[ωB97M-V//ωB97X-D3(BJ)] gas-phase dissociative electron attachment e⁻ + TiF4(NMe3) → TiF3(NMe3)⁻ + F (remark: not checked against measurements; a ground state's spin is unsure; spin-contaminated): reaction threshold energy from thermochemistry at 0 K = 5.28 eV
[r2SCAN+rVV10] 1,3-dimethylimidazol-2-ylidene adsorbed on bare W(110), coverage 0.88 per nm², intact: closest bonding distance of adsorbate C to surface W = 2.11 Å, closest bonding distance of adsorbate N to surface W = 2.10 Å, maximum adsorption-induced C–C bond length change = 0.109 Å, largest change in C–N bond distance upon adsorption = 0.105 Å
[HSE06 ΔSCF on r2SCAN geometries] α-Al2O3 in R-3c, Ge_Al defect, charge +1, atom: O with 1 Ge at 1.85 Å and 3 Al at 1.89 to 2.02 Å, 1.8 Å from the defect (remark: such values missed their lab check): O 1s core-level shift relative to the perfect crystal = 0.89 eV
[GGA-PBEsol] NH2/NH-terminated β-Si3N4(0001) (6.0 NH2 nm⁻², 6.0 NH nm⁻²), band of the bend of NH bonded to two Si (the lower in wavenumber of 2 such; one mode per cell) at the reacting site before the step N-H* + Hf(NEtMe)4 → N-Hf(NEtMe)3* + HNEtMe, slab model with a cell area of 1.5 nm² (remark: not checked against measurements; rough, from few k-points): absolute IR intensity A per cell (E ∥ surface, both directions summed) = 140 km/mol
[LAK on r2SCAN geometries] amorphous InGaZnO4, O atom (bonded to 1 In, 1 Ga and 2 Zn; 3.25 Å from the defect) at an O vacancy (charge +2; the missing O was bonded to 1 In and 2 Zn; nearest metals In at 2.2 Å, Zn at 2.4 Å, Zn at 2.5 Å, Ga at 2.7 Å and Ga at 2.8 Å) (remark: such values missed their lab check; a learned potential made the glass): ¹⁷O NMR quadrupolar coupling parameter C_Q = -1.52 MHz
[r2SCAN+rVV10] AlN(10-10), with one NH2 on each top Al and one H on each top N, gain peak (mostly the C-H stretch of CH3 bonded to N; the lower in wavenumber of 2 such) in the infrared difference spectrum (after less before, reacting groups only, field normal to the surface, 20 cm-1 line width) of the step N-H* + Hf(NMe2)4 → N-Hf(NMe2)3* + HNMe2, 0.9 nm² cell (remark: not checked against measurements; noisy force constants; the product may have lower forms): per-cell gain in infrared absorption intensity, given as that of one equally tall line = 80 km/mol
[PBEsol on r2SCAN+rVV10 geometries] 180° domain wall on (010) in ferroelectric orthorhombic Pca2_1 HfO2 with N substituted for O at the wall, 4-coordinate O site, defect at (0.25, 0.25, 0.25) of the nonpolar prototype cell, charge state -1, one per 53 Å² of a wall that preserves the tetragonal pattern and polar-layer registry (remark: not checked against measurements; uncorrected for its images' field, which can attract the wall): E_b to the domain wall (positive if attractive) = 0.004 eV, magnitude of the defect energy difference between the two domains = 0.001 eV
[r2SCAN+rVV10] calcium- and tantalum-codoped wurtzite AlN, with 16.7% and 8.33% of cation sites occupied, respectively, zero stress, one Al36Ca8Ta4N48 special quasirandom structure (SQS): calculated density = 3.992 g/cm3, effective frequency of polar phonons polarized perpendicular to c = 580 1/cm, effective frequency of polar phonons polarised along c = 525 1/cm
[ωB97X-D3(BJ)] gaseous Zn(OH)⁺, singlet, cation of: hydroxozinc: ω_harm (mode 1 of 3, numbered by increasing wavenumber) = 705 1/cm, ω_harm (mode 2 of 3, numbered by increasing wavenumber) = 872 1/cm, ω_harm (mode 3 of 3, numbered by increasing wavenumber) = 3807 1/cm
[RPBE on rescaled rev-vdW-DF2 geometries] Ge filling a single Rh vacancy 3.3 Å beneath the MnP-type RhSi(011) surface with Si termination, indices refer to a cell with b < a < c (remark: the same calculation in rev-vdW-DF2 missed its lab check on pure metals; a whole plane shifted sideways, so it may depend on the slab's size; metastable, as a structure with a displaced host atom lies lower): substitutional energy of Ge at the Rh site (μ_Ge and μ_Rh from the pure solids) = 2.75 eV
[HSE] monoclinic HfO2, H_i defect, charge 0, spin 1/2, about C1 symmetry, nucleus: Hf with 7 O at 2.05 to 2.26 Å and 1 H at 2.13 Å, 2.13 Å from the atom with the most spin (remark: this charge is never the stable one): atomic spin population (Voronoi partitioning) = 0.048 electrons, atomic s spin population ρ_s (PAW sphere) = 0.001 electrons, p-projected spin magnetization within the atom's PAW sphere = 0.004 electrons, N_d↑ − N_d↓ in the atom's PAW sphere = 0.052 electrons
[r2SCAN molecular dynamics] GaAs in F-43m, recoiling As atom, bonded to 4 Ga, 144-atom cell at 0 K, kicked about 3° off [110], 33° from pointing at a bonded neighbour, on a line that passes 0.2 Å from the As atom 4.0 Å ahead, one trajectory after a recoil of 27.1 eV: distance between the recoiling atom and its original site 61.53 fs into the recoil = 3.26 Å, distance between the recoiling atom and its original site 90.04 fs into the recoil = 4.12 Å, distance between the recoiling atom and its original site 133.11 fs into the recoil = 5.19 Å, distance between the recoiling atom and its original site 200.15 fs into the recoil = 5.36 Å, distance between the recoiling atom and its original site 305.67 fs into the recoil = 5.42 Å, distance between the recoiling atom and its original site 455.54 fs into the recoil = 4.72 Å
[r²SCAN] Ti-substituted ZrO2 (monoclinic, P21/c) with a Ti cation fraction of 6.25%, ε_xx = ε_yy = -1% referred to the polar phase's (001) plane, this phase's own lowest-energy orientation, one SQS realization, Zr30Ti2O64 (remark: not checked against measurements): shortest pseudocubic lattice parameter = 5.002 Å, intermediate axis length of the pseudocubic unit cell = 5.235 Å, long-axis lattice parameter of the pseudocubic cell = 5.327 Å
[r²SCAN] amorphous In-Ga-Zn oxide (In:Ga:Zn = 1:3:6), O atom (bonded to 1 Ga and 3 Zn; 3.21 Å from the defect) at interstitial H (charge -1; as H on metal; nearest metals Zn at 1.7 Å, Zn at 1.7 Å, Ga at 2.6 Å, Zn at 2.7 Å and Ga at 3.0 Å) (remark: not checked against measurements; a learned potential made the glass; usually not the lowest form at this charge; without the cell's charged background, about 0.2 eV higher per unit of positive charge; with the core hole its sign may differ): initial-state chemical shift of the O 1s binding energy from its mean in the defect-free film = -0.04 eV, O 1s BE shift (initial state only, same atom, defective minus pristine) = -0.07 eV
[PW6B95-D3(BJ)//ωB97X-D3(BJ)] gas-phase reaction SiCl(CH3)3 + Si(OH)(OSiH3)3 → Si(OH)(CH3)3 + SiCl(OSiH3)3, second reactant: a molecular model of a lone silanol; surface modeled: silica (remark: not checked against measurements; a lower saddle may exist): enthalpy of activation at 298 K (singlet pathway, from separated reactants) = 87.1 kJ/mol
[r2SCAN+rVV10] a free-standing (101) film of 6 cation layers cut from tetragonal (P42/nmc) HfO2, indexed on a 3.6 × 3.6 × 5.2 Å cell, bare, doped with 1 Nb for Hf and 1 N for O per 45 Å² cell, dopants in the outermost cation layer (remark: not checked against measurements; the doped film is only metastable): solution energy (taking up monoclinic NbON and giving off monoclinic HfO2) = 0.268 eV per Nb, doping-induced change in the vacuum level difference (dopant-side surface minus opposite surface) = -0.09 eV